According to DFT (LDA), intermetallic Be₂Ru (P6₃/mmc) has a DOS within ~0.4 eV of E_F of 0.633 states/eV per atom.